bismuth vanadate (Ama2) | PBE | magnetic moment per atom 0.00 Bohr magnetons per atom
Mg2SnS4 (I-4) | r²SCAN | mass density 2.82 g cm⁻³ | E_hull (compound itself excluded from the hull) 70 meV per atom [observed: Mg2SnS4 (orthorhombic, Pnma): density 3.237 g/cm³ (single crystal, calculated from X-ray cell)]